r²SCAN+U+rVV10 predicts that CsVBr4 (P4/mbm, No. 127) has a net magnetic moment μ of 0.00 μB per atom.
r²SCAN predicts that Li2Mn2OSe2 (I4/mmm) has a mass density of 4.32 g/cm3, an energy relative to the most stable decomposition products of 36 meV/atom and a cohesive energy per atom of 3.89 eV per atom.
r²SCAN gives Re2OsC (P-3m1, No. 164) a mass density of 19.50 g/cm3, an energy relative to the most stable decomposition products of 202 meV/atom, a cohesive energy per atom of 7.59 eV per atom and a N(E_F) of 0.49 per eV per atom.
r²SCAN predicts that the (100) surface of perovskite-type YRh3B (Pm-3m) has a γ_surf of 2.20 J m-2.